DFT results

Q: What does scalar-relativistic Hartree-Fock give for a two-atom system of uncharged C and Co in free space (lowest state found, head-on (180° c.m. scattering), c.m. energies) (remark: not checked against measurements)?
A: The distance of closest approach r_0 at E = 3 eV is 1.399 Å, the distance of closest approach r_0 at E = 10 eV is 1.145 Å, the distance of closest approach r_0 at E = 30 eV is 0.903 Å, the distance of closest approach r_0 at E = 100 eV is 0.695 Å, the distance of closest approach r_0 at E = 300 eV is 0.523 Å and the distance of closest approach r_0 at E = 1000 eV is 0.3383 Å.

Q: What does scalar-relativistic CCSD(T) give for a two-atom system of uncharged C and F in free space (energy: CM frame, scattering: classical, potential: repulsive part, state: lowest found) (remark: not checked against measurements)?
A: The momentum transfer cross-section σ_mt at a collision energy of 100 eV is 1.17 Å², the momentum transfer cross-section σ_mt at a collision energy of 300 eV is 0.661 Å², the momentum transfer cross-section σ_mt at a collision energy of 1000 eV is 0.258 Å² and the momentum transfer cross-section σ_mt at a collision energy of 3000 eV is 0.0853 Å².

Q: What does r2SCAN+rVV10 with HSE06 band edges + a polaron self-interaction correction give for Na(Al) in ordered In0.75Al0.25As in P-43m (ordered phase of the alloy) (remark: spin-orbit coupling matters here, and is left out; not converged with the cell's size; may be too deep; a charge may not be stable)?
A: The (−/2−) double acceptor level above the valence band is 0.61 eV and the (−/2−) double acceptor level below the conduction band is 0.43 eV.

Q: What does r2SCAN+rVV10//rev-vdW-DF2 give for the reaction Si2* → 2 Si* on Si-terminated NbSi2(10-12) (remark: not checked against measurements)?
A: The energy of reaction with all species adsorbed separately is 0.52 eV.

Q: What does GGA-PBEsol give for a random distribution of C on the Si sublattice of CoSi2 (cobalt disilicide) in Fm-3m (Si-site fraction 9%, overall site fraction 5.8/100) (remark: many defects may have changed form on relaxing; not fully relaxed)?
A: The electronic density of states at the Fermi energy, N(E_F) is 0.29 states/(eV atom).

Task: estimate the r2SCAN with HSE06 band edges result for C(O) in tetragonal BTO in P4mm (2c site, 2-fold coordinated by titanium, average site–Ti distance 1.99 Å) (remark: the perfect host is probably unstable at 0 K; a further charge may be stable).
Answer: highest thermodynamically stable charge state 4 e and minimum stable charge state -2 e

Q: What does HSE06 on r2SCAN+rVV10 geometries give for layered hexagonal (held flat) ZnO with Mg on 33.3% of the cation sites (clamped to the wurtzite phase's (0001) plane at 0% biaxial strain, one quasi-random Zn32Mg16O48 cell) (remark: not checked against measurements)?
A: The valence band maximum relative to that of the wurtzite film, aligned at the anions is 0.09 eV and the lowest unoccupied level with respect to that of the wurtzite film, using the anions for alignment is 0.52 eV.

Task: estimate the LDA result for P42/nmc-phase Hf0.5Zr0.5O2 whose cation sites are 6.25% Er and whose O sites are 1.56% vacant, the vacancies compensating the dopant (cell and ions relaxed to zero stress, single Hf15Zr15Er2O63 SQS cell) (remark: not checked against measurements).
Answer: minimum pseudocubic lattice parameter 5.030 Å, intermediate pseudocubic lattice constant 5.041 Å and largest pseudocubic lattice parameter 5.088 Å

Q: What does HSE06 (partly with r2SCAN force constants) + T-matrix and Boltzmann transport give for Se(As) in zinc blende aluminum arsenide in F-43m ([defect] = 1×10²⁰ cm⁻³, q = +1, ignoring scattering from mobile carriers) (remark: the same calculation in r2SCAN missed its lab check on dopants that give free carriers; the defect's scattering is probably a little low; the change in the bonds probably reaches beyond the atoms calculated)?
A: The phonon thermal conductivity at room temperature with mean free paths limited to 20 nm by boundary scattering is 8.90 W m-1 K-1, the phonon thermal conductivity at room temperature with mean free paths limited to 100 nm by boundary scattering is 25.2 W m-1 K-1 and the phonon thermal conductivity at room temperature with mean free paths limited to 1000 nm by boundary scattering is 60.2 W m-1 K-1.

Task: estimate the B2GP-PLYP-D3(BJ)//ωB97X-D3(BJ) result for the I⁻ + CdI⁺ ion-pair channel of gas-phase CdI2 under electron impact (remark: not checked against measurements).
Answer: thermochemical onset at 0 K 8.04 eV

Task: estimate the r2SCAN-D4//PBE0-D3(BJ) result for the gas-phase reaction SiI → Si + I.
Answer: BDE at 298 K 305.2 kJ/mol

Q: What does HSE06 ΔSCF on r2SCAN+rVV10 geometries give for an F atom (bonded to C; one of 3 alike) of intact adsorbed CF4 on clean α-Al2O3(0001) (areal coverage of 0.73 per square nanometer) (remark: not checked against measurements)?
A: The F 1s core-level shift with respect to C-bound F in gaseous CF4 is -0.08 eV.